Simulation summary

HSE06 hybrid DFT gives the (11-20) surface of Fe3Co2Ni in P3m1 (7.3 Å film) (remark: not the ground state; doubtful: the cells may be in different spin or electronic states, so their differences needn't come from the stated change) a density of electronic states g(E) within roughly 0.2 eV on either side of the Fermi level of 0.236 states/eV per atom and a spin polarization near EF of 0.72 %.
DFT (PBEsol) predicts that the (11-20) surface of BaAuSn in P63/mmc (7.0 Å film) (remark: doubtful) has a density of electronic states g(E) within roughly 0.2 eV on either side of the Fermi level of 1.113 states/eV per atom.
DFT-LDA predicts that the Ru2V3W(010) surface in Cmmm (19.1 Å film) has a density of electronic states g(E) within roughly 0.2 eV on either side of the Fermi level of 0.829 states/eV per atom.
BEEF-vdW gives the IrMg4Rh3(10-10) surface in R-3m (6.3 Å film) a density of electronic states g(E) within roughly 0.2 eV on either side of the Fermi level of 0.847 states/eV per atom.
DFT (PBEsol) predicts that the (100) surface of WMoCr in P4/nmm (9.1 Å film) has a density of electronic states g(E) within roughly 0.2 eV on either side of the Fermi level of 0.955 states/eV per atom.
DFT (PBEsol) predicts that a (110)-oriented film of Mg3Sr4Zn2 (about 8 Å thick (on the ordered crystal's own axes)) has a density of electronic states g(E) within roughly 0.2 eV on either side of the Fermi level of 0.983 states/eV per atom.
HISS gives the As2Ni3Sb2(010) surface in P2_1/c (6.4 Å film) a density of electronic states g(E) within roughly 0.2 eV on either side of the Fermi level of 0.583 states/eV per atom.
vdW-DF3-opt1 predicts that a (100)-oriented film of InRh2Sn (about 9 Å thick ({110} on the underlying cubic axes)) has a density of electronic states g(E) within roughly 0.2 eV on either side of the Fermi level of 0.558 states/eV per atom.
DFT (PBEsol) predicts that the InNbTa(100) surface in I4mm (5.2 Å film) has a density of electronic states g(E) within roughly 0.2 eV on either side of the Fermi level of 1.062 states/eV per atom.
MS-B86bl gives the mitrofanovite Pt3Te4(11-20) surface in R-3m (6.0 Å film) a density of electronic states g(E) within roughly 0.2 eV on either side of the Fermi level of 0.559 states/eV per atom.
optB88-vdW predicts that the AuIn6Pd5(001) surface in P2/m (20.9 Å film) has a density of electronic states g(E) within roughly 0.2 eV on either side of the Fermi level of 0.360 states/eV per atom.
HSE06 hybrid DFT predicts that the (11-20) surface of SrPtAl2 in R-3m (10.8 Å film) (remark: doubtful) has a density of electronic states g(E) within roughly 0.2 eV on either side of the Fermi level of 0.540 states/eV per atom.